DFT results

the third transition state in the aqueous cleavage of the Si-N bond of Si(NH2)3-NH2 (a cluster model of silicon nitride) by water (helped by acetic acid) (3 further explicit waters, etchant at 1 mol/L, associative path; at this point: H transfer) was studied in ωB97M-V/SMD//B3LYP-D4, where its WBI of the Si–N bond to the leaving group equals 0.76, its IAO atomic charge at the Si centre equals 1.74 e and its IAO charge q(N) of the leaving atom equals -1.00 e.
TiO₂ (rutile) ((110) film at +0.5% biaxial strain, space group Ima2) was studied in GGA-PBEsol (remark: not checked against measurements), where its strain energy with respect to the stress-free structure equals 2.1 meV per formula unit and its average in-plane stress (tensile positive) equals 2.2 GPa.
Within transition-state theory with Eckart tunneling on r²SCAN-D4//ωB97X-D3(BJ), the gas-phase reaction Ru(chd)(CO)2 + Si(OH)(CH3)(OSiH3)2 → RuH(OSi(CH3)(OSiH3)2)(chd)(CO)2 (second reactant: a molecular model of a silanol beside a methyl; surface modeled: a low-k organosilicate; chd: 1,3-cyclohexadiene) (remark: not checked against measurements; part of the path wasn't followed, so the barrier may be higher) is found to have a log10 rate constant (cm3 molecule-1 s-1, 100 °C, high-P limit) of -25.2, a log10 rate constant (cm3 molecule-1 s-1, 200 °C, high-P limit) of -23.6, a log10 rate constant (cm3 molecule-1 s-1, 300 °C, high-P limit) of -22.6 and a log10 rate constant (cm3 molecule-1 s-1, 400 °C, high-P limit) of -21.8.
Within RPBE ΔSCF on r²SCAN+rVV10 geometries, an N atom (in C6H16N, which has no bond to the surface; bonded to H and 3 C) of reacted NEt3 (turned into C6H16N (with H from the slab, with no bond to the surface)) on H_fcc/Ru(0001) at θ_H = 1 (surface concentration Γ = 0.99 nm⁻²) (remark: its lab check passed, but had no case like this; other products may be lower; the hole is probably overscreened in this small cell; a charge-transfer final state, so the main line may lie higher) is found to have a N 1s binding energy (referenced to the Fermi level, calibrated to one measured line) of 402.82 eV.
the gas-phase dissociative ionization e⁻ + AsH2(NHMe) → AsH2 + NHMe⁺ (rearranged) + 2 e⁻ was studied in B2GP-PLYP-D3(BJ)//ωB97X-D3(BJ) (remark: not checked against measurements), where its thermochemical onset at 0 K equals 8.45 eV.
CH3CHCHC adsorbed on Si-terminated ZrSi2(021) (axes c < a < b) was studied in rev-vdW-DF2 (remark: this method missed its lab check), where its formation energy ΔEf with respect to gaseous CH₄ and H₂ equals 3.35 eV.
Within rev-vdW-DF2, an adlayer of CH3C on Ni-terminated δ-Ni2Si(100) (axes b < a < c) (1.05 nm² cell) (remark: the surface itself rearranges) is found to have an electron work function at a surface coverage of 7.6 nm⁻² of 3.85 eV, an average Bader charge per adsorbate at a coverage of 7.6 nm⁻² of -0.89 e, an electron work function at a surface coverage of 10.5 nm⁻² of 3.39 eV and an average Bader charge per adsorbate at a coverage of 10.5 nm⁻² of -0.89 e.
Within DLPNO-CCSD(T)/CBS//B3LYP-D4 plus ωB97M-V/SMD solvation, Si(OH)₂(NH₂)(NHSiH₃) + H₂O → SiH₃(NH₂) + Si(OH)₃(NH₂) (in water) (1 M undissociated species in pure water, implicit solvent only) (remark: checked against only a few measurements) is found to have a ΔG of reaction (25 °C) of -36.9 kJ mol⁻¹.